Calculated properties

Compound; Symmetry; Method; Electron effective mass [m_0]
orthorhombic RbMnZrF₇; Cmcm, No. 63; r2SCAN+U; 17.00
monoclinic K₂Na₂US₄; C2/m, No. 12; r2SCAN+rVV10; 5.80
tetragonal CsKPbCl₄; I4mm, No. 107; r2SCAN+rVV10; 0.47
tetragonal CaTaWO₆; P4₂nm, No. 102; r2SCAN+U; 2.50
tetragonal Cu₂ZnF₈; P4/mcc, No. 124; r²SCAN; 2.90
monoclinic Na₃UI₂Cl₆; C2/m, No. 12; r2SCAN+U; 41.00
trigonal BaIr₂O₆; P3̄1m, No. 162; HSE; 1.50
CrF5; C2/c; r2SCAN+U+rVV10; 13.00
monoclinic CsTlAgCl₃; P2₁/m, No. 11; r2SCAN+rVV10; 1.10
8H-CdI2; P3m1; r2SCAN+rVV10; 0.66
monoclinic Rb₂PbUS₄; P2/m, No. 10; r2SCAN+rVV10; 5.50
trigonal RbBiMnCl₆; P3̄1c, No. 163; r2SCAN+U+rVV10; 1.60
orthorhombic SrMgH₄; Cmc2₁, No. 36; r²SCAN; 0.94
rhombohedral Tl₂HgBe₂F₈; R3̄m, No. 166; r2SCAN+rVV10; 2.30
trigonal Rb₂GdYTe₄; P3̄m1, No. 164; r2SCAN+rVV10; 0.62
trigonal CsRbCd₂Sb₂; P3̄m1, No. 164; r2SCAN+rVV10; 0.05
hexagonal AgF; P6₃/mcm, No. 193; r²SCAN; 0.86
triclinic C₁₂H₁₄N₂O₆P₂Zn; P1̄, No. 2; r2SCAN+rVV10; 11.00
monoclinic AgCo₂GaF₈; C2/m, No. 12; r2SCAN+U; 0.50
orthorhombic RbCuMgTe₂; Cmme, No. 67; r2SCAN+rVV10; 0.44
K5CaTaP4; Cc; r2SCAN+rVV10; 4.00
monoclinic ThSn₂O₆; C2/m, No. 12; r²SCAN; 0.42
monoclinic LaPuH₅; Cc, No. 9; r²SCAN; 3.20
cubic Cs₂SnBr₆; -; r2SCAN+rVV10; 0.38